DFT results

Task: estimate the r2SCAN result for Ca3Ga2O6 (space group I4/mmm) (+1% uniaxial strain along [100]).
Answer: E_onset (α = 10 μm⁻¹) 4.981 eV, optical reflectance for 589 nm light 10.78 %, n(589 nm) 1.978, optical constant k at λ = 589 nm 0.000, n(193 nm) 2.364 and optical constant k at λ = 193 nm 0.513

Task: estimate the LDA result for BaCu2O2 (space group #141).
Answer: calculated smallest direct gap 1.342 eV

Task: estimate the r2SCAN result for As2FeNb4Zr2 (space group #38).
Answer: mean atomic volume 17.4 Å³ per atom

Q: What does r²SCAN+D3(BJ) give for H3PO4 (phosphoric acid) (space group #8) (under an applied pressure of 1 GPa)?
A: The conduction-band effective mass is 0.49 m0.

Task: estimate the vdW-DF result for SnF4 (tin tetrafluoride) (space group #15) (under an applied pressure of 4 GPa).
Answer: lowest optical-branch frequency at the BZ center (negative for an imaginary mode) 106.0 cm^-1

Q: What does PBEsol+DMFT give for CoIrSc2 (space group #225)?
A: The long-time d-shell moment in the paramagnet (maximum over sites) is 0.326 μB, the max. d-shell μ_inst is 1.445 μB and the quasiparticle mass enhancement factor m*/m_b is 1.580.

Task: estimate the MS2 result for Cu2HgTiS4 (space group I-42m).
Answer: calculated energy band gap 0.47 eV

Q: What does PET-OMAD-S (machine-learned potential) give for Al4AsCu2PSe4 (space group #21)?
A: The formation energy from the elements is -0.56 eV per atom.

Task: estimate the r2SCAN result for As3LiO8 (space group #12) ((001) biaxial strain, ε_∥ = +3%, ε_⊥ = 0) (remark: doubtful: two programs disagree under PBEsol).
Answer: energy relative to the unstrained structure 16.18 meV atom⁻¹

Q: What does PET-OMAD-S (machine-learned potential) give for As4Bi4GaIn7 (space group #6) (uniaxial strain ε = -0.5% along [010])?
A: The mean atomic volume is 32.0 Å³ per atom.

Task: estimate the MACE-MPA-0+D3(BJ) (machine-learned potential) result for CdGePSb (space group #1) (ordered, space group P1, 58% unlike pairs).
Answer: incompressibility 56 GPa

Q: What does optPBE-vdW give for Cu7Pd2 (space group #162)?
A: The near-Fermi-level density of states (DOS, window half-width ≈ 0.2 eV) is 0.352 states/eV per atom.

Q: What does r2SCAN give for AlGe3Ni4Y2 (space group #115) (uniaxial strain ε = +1.5% along [100])?
A: The near-Fermi-level density of states (DOS, window half-width ≈ 0.2 eV) is 0.576 states/eV per atom, the energy relative to the unstrained structure is 1.746 meV atom⁻¹ and the σ (uniaxial, tension positive) is 2.212 GPa.

Q: What does r2SCAN give for Ni3Sn4 (space group C2/m) (-3.6% uniaxial strain along [100])?
A: The energy relative to the unstrained structure is 11.94 meV atom⁻¹ and the σ (uniaxial, tension positive) is -5.869 GPa.

Task: estimate the r2SCAN result for AsB2Bi (space group #160) (using the B2AsSb cell parameters).
Answer: elastic modulus C33 318.6 GPa, elastic modulus C44 85.33 GPa, ν_H 0.217, isotropic aggregate V_P 5.801 km/s, polycrystalline shear wave velocity 3.488 km/s and elastic-constant Debye temperature T_D 456.7 K

Q: What does PBEsol give for Fe2MnPd (space group Fm-3m)?
A: The incompressibility is 153 GPa.